First-principles data

compound & space group & theory & result \\
\hline
K3La2YS6 & C2/m & r2SCAN+rVV10 & electron mass (along b) 0.64 m_e; electron mass (at 8° from the normal to the bc plane) 0.65 m_e; electron mass (at 8° from c) 0.72 m_e \\
AlAsTe & Pca21 & DFT-r2SCAN & electron mass (along c) 0.26 m_e; electron mass (along a) 0.27 m_e; electron mass (along b) 0.32 m_e \\
Nd3MoO7 & P212121 & r2SCAN+U & electron mass (along a) 2.5 m_e; electron mass (along b) 31 m_e \\
Dy4N2Te3 & P21/c & r2SCAN+rVV10 & electron mass (at 12° from [10−1]) 1.3 m_e; electron mass (along b) 1.5 m_e; electron mass (at 24° from [101]) 3.1 m_e \\